DFT results

According to SevenNet-l3i5 (machine-learned potential), Sc3RuCoGa4 (P-6, No. 174) (-1.6% biaxial strain in the (0001) plane) has a volume of 16 Å³ per atom.